First-principles data

r2SCAN meta-GGA gives a (001) slab of CaMgS2 (roughly 8 angstroms thick, using the ordered phase's crystallographic axes, outermost magnesium atoms replaced by manganese) an electron affinity (EA) of 2.6 eV.
HSE06 hybrid DFT predicts that the (11-20) surface of YTlSeTe (space group P-6m2) (4.2 Å film) has a nearest-neighbor distance averaged over all atoms of 2.940 Å, a separation of the film's two opposite outermost atomic planes of 2.777 Å and a shortest interatomic distance d_min of 2.714 Å.
DFT-LDA gives the (100) face of K3OBr (space group P4/mbm) (d_slab = 14.5 Å) an electron affinity (EA) of 1.3 eV.
GW (G0W0@r2SCAN) predicts that the point defect Ge(Mg) (4-fold site) in Mg3BN3 (magnesium boron nitride) (space group P6_3/mmc) (on 1 of 24 sublattice sites) has a theoretical widest DOS gap near the Fermi level E_F of 1.599 eV and a theoretical energy gap between occupied and unoccupied states of 1.599 eV.
MACE-MPA-0 (machine-learned potential) gives the point defect P(N) in Sc3AlN2 (space group P6_3/mmc) (on 1 of 16 sublattice sites) a substitutional energy of 2.7 eV.
HSE12s predicts that the point defect In(Al) in LaAlO3 (lanthanum aluminate) (space group Imma) (on 1 of 12 sublattice sites) has a theoretical widest DOS gap near the Fermi level E_F of 5.498 eV and a theoretical energy gap between occupied and unoccupied states of 5.498 eV. When undoped LaAlO3 (perovskite, R-3c) is measured, the band gap is 5.6 eV.
EAM (force field) gives the (100) face of Fe3Al (triiron aluminide) (space group I4/mmm) (d_slab = 6.0 Å) a surface energy γ of 1.5 J/m^2.
DFT (PBEsol) gives the point defect C(i)^{0} in Ti4TaC4 (space group I4/m) (36 atoms per supercell, pure elements as reference) a formation energy E_f of -2.3 eV.
HSE06 hybrid DFT predicts that the (001) face of BaIr2 (space group P4_332) (d_slab = 10.0 Å) has a theoretical E_gap of 0.0 eV.
HSE06 hybrid DFT gives the point defect Si(Al) in AuCu3-type uranium trialuminide (on 1 of 24 sublattice sites) (remark: not the ground state; doubtful) a substitutional energy of -0.1 eV.
PET-OMAD-S (machine-learned potential) predicts that CuGe2As3 (space group Cc) has a mean atomic volume of 22 Å^3/atom.
HSE06 hybrid DFT gives the (11-20) face of BaSr2Mg2In2 (space group R-3m) (d_slab = 13.0 Å) an electron work function of 3.2 eV.
HSE06 hybrid DFT predicts that a (0001) slab of Mn3Fe (t_film ≈ 12 Å, surface ∥ parent {0001}_hex) has a DOS within ~0.2 eV of E_F of 0.555 states/eV per atom.
r2SCAN meta-GGA gives YRu4As6P6 (space group R-3) a ΔH_f of -0.6 eV atom⁻¹.
HISS predicts that a 2D sheet of InGa5Te4S2 (space group Cm) (thickness of 2 layers) (remark: doubtful) has an electron affinity (EA) of 3.7 eV.
HSE06 hybrid DFT predicts that the point defect C(i)^{0} in Co3Ni5 (space group P2/m) (Ni-rich case, periodic cell with 32 atoms) (remark: doubtful: it includes the strain energy of another functional's geometry) has a formation energy E_f of 1.3 eV.
r2SCAN meta-GGA predicts that the (100) face of SrO3 (space group Aea2) (d_slab = 8.8 Å) has a surface energy γ of 0.6 J/m^2.
HSE06 hybrid DFT gives Zn17AgSe18 (space group R3m) (remark: doubtful: the moment doesn't fit the electron count, so bands are partly filled on this k-mesh) a theoretical widest DOS gap near the Fermi level E_F of 2.104 eV, a theoretical energy gap between occupied and unoccupied states of 0.000 eV and a largest on-site spin moment of 0.093 μ_B.
DFT (PBEsol) gives Y2NiP (space group Amm2) a ΔH_f of -1.0 eV atom⁻¹.
HISS predicts that the (11-20) face of Pt2NiAg (space group R-3m) (d_slab = 6.8 Å) (remark: doubtful: the run may have ended in a false, metastable or unconverged electronic or spin state) has a DOS within ~0.2 eV of E_F of 0.255 states/eV per atom, a spin polarisation near the Fermi level of 22.70 % and a largest on-site spin moment of 1.520 μ_B.
sX-LDA predicts that the (110) face of Rb2PtH6 (space group Fm-3m) (d_slab = 11.9 Å) has a theoretical min. direct gap of 4.232 eV.
HSE06 hybrid DFT gives the (101) face of SnGe2 (space group I4_1/amd) (H-passivated thin film, t = 8.2 Å) a valence band maximum below the vacuum level of 4.7 eV.
vdW-DF-cx gives the (10-10) surface of La3IrNi2Zn3 (space group P-62m) (6.2 Å film) an electron work function of 2.0 eV.
SOGGA gives a neutral Zn interstitial in La2Pd5Zn2 (space group P4/mmm) (36-atom cell, from the pure elements) (remark: doubtful: it includes the strain energy of another functional's geometry) a formation energy E_f of 0.4 eV.